RbBrF (I4/mmm) | optB88-vdW | calculated band gap 1.90 eV
Ti2VCu (P42/mmc), on the lattice of Ti2VAu | PBEsol (remark: without LO-TO splitting) | top zone-centre optical mode 323 cm^-1